Computed values

Within HSE, NaInGeO4 (I-4) (remark: doubtful) is found to have a direction-averaged hole mass mh (harmonic mean) of 5.633 m_0.

CsY2TlSe4 (P-6m2, hexagonal) was studied in optB88-vdW, where its direction-averaged hole mass mh (harmonic mean) equals 0.623 m_0.

Within TASK, RbCsZn2As2 (P-3m1, trigonal) is found to have a direction-averaged hole mass mh (harmonic mean) of 0.177 m_0.

SrSnN2 (I-42d, tetragonal) was studied in PBEsol+D3(BJ), where its direction-averaged hole mass mh (harmonic mean) equals 0.569 m_0.

Al4P2AsSb (Amm2, orthorhombic) was studied in rSCAN, where its direction-averaged hole mass mh (harmonic mean) equals 0.273 m_0.

Within DFT-LDA, Bi2Sc2STe5 (R3m, rhombohedral) is found to have a direction-averaged hole mass mh (harmonic mean) of 0.338 m_0.

Sr4MgCdP2As2 (Pm) was studied in GGA-PBEsol, where its direction-averaged hole mass mh (harmonic mean) equals 0.269 m_0, its GH equals 18.53 GPa, its VRH Young's modulus equals 48.73 GPa, its Voigt-Reuss-Hill Poisson ratio ν_VRH equals 0.315 and its isotropic aggregate VP equals 4.024 km s⁻¹.

TlSbF6 (C2/m) was studied in GGA-PBEsol, where its direction-averaged hole mass mh (harmonic mean) equals 2.086 m_0.

Within r²SCAN, Sc7InN8 (P4/mmm, tetragonal) is found to have a direction-averaged hole mass mh (harmonic mean) of 0.386 m_0.

Within r²SCAN, TlInCl2F4 (C2/m) (remark: doubtful) is found to have a direction-averaged hole mass mh (harmonic mean) of 1.354 m_0.

Within WC, Be3Cd3Se2Te4 (P3m1, trigonal) (remark: doubtful: the gap is so narrow that the bands may be inverted) is found to have a direction-averaged hole mass mh (harmonic mean) of 0.187 m_0.

LiTlI2 (Cmcm) was studied in r²SCAN, where its direction-averaged hole mass mh (harmonic mean) equals 0.551 m_0.